PET-OMat-S (machine-learned potential) run on RuNi (P4/mmm), +3% uniaxial strain along [100] finished: V/N = 12 Å³/atom
revPBE run on trirutile-type magnesium ditantalate finished: hole effective mass mh* harmonically averaged over directions = 1.937 m0